DFT results

r2SCAN ΔSCF run on amorphous HfO2 between TaN(001) electrodes with 4.8 more O per nm², Ta atom (bonded to 5 N at 1.90 to 2.42 Å; 1.9 Å from the defect's centre; in the electrode's outer plane) at an O vacancy (2.0 Å into the amorphous HfO2 from the electrode's outer plane) in a stack (remark: atoms' shifts narrowly missed their lab check; one small model of the interface; the stack has a lower, rebuilt form; includes a wider rearrangement of the stack; atoms move off their sites) finished: Ta 4f BE shift vs. TaF5(g) (solid from E_F, gas from E_vac) = -11.69 eV, Ta 4f CLS vs. the average BE in the defect-free electrode interior = 0.17 eV